Calculations on CsTlPb in Cm with r2SCAN yield a worst-axis resistivity scaling figure of merit ρ0 × λ of 870 ×10⁻¹⁶ Ω m². Calculations on Mg₃AuZn₈ in R3m, no. 160 with r2SCAN yield a real dielectric function ε1(633 nm) of -25 and an imaginary permittivity ε″ at 633 nm of 42.